Sr2AlGeP (P21/m)
functional: r2SCAN+rVV10
mh* (∥ b): 0.10 m_e
hole effective mass at 7 degrees from the crystallographic c direction: 0.82 m_e
m* of holes at 7° from the normal to (100): 2.0 m_e